We ran AM05 on NaSnAlF6 (space group P1) and found that its electron effective mass is 0.79 electron masses. When MoZn4 (space group Im-3m) is calculated with TM, the density of states within about 0.2 eV of the Fermi level is 0.622 states/eV per atom, the spin polarisation near the Fermi level is -33.76 % and the largest spin moment on one atom is 1.233 μB.